We ran DFT-r2SCAN on Ti substituting for Hf in a stack of amorphous HfO<sub>2</sub> sandwiched between TiN(001) electrodes, with 5.2 nm⁻² of excess O (distance to the outermost electrode plane 2.6 Å, interface 1, neighbours: 1 N, 7 O, sheet density 8.6×10¹³ cm⁻²) (remark: one site in one model; not checked against measurements) and found that its formation energy at the electrode's Fermi level (against hcp Ti and hcp Hf) is 1.73 eV.